We ran DD-RSH-CAM on a substitutional Co impurity at the Al site (CoAl) in CuAu-ordered GaAlAs$_{2}$ in P-4m2, tetragonal (an ordered alloy) and found that its distance from the Co atom to its nearest neighbour, As (charge 0) is 2.46 Å, its displacement of the Co atom from the lattice site (charge 0) is 0.00 Å, its distance from the Co atom to its nearest neighbour, As (charge -1) is 2.47 Å and its displacement of the Co atom from the lattice site (charge -1) is 0.01 Å.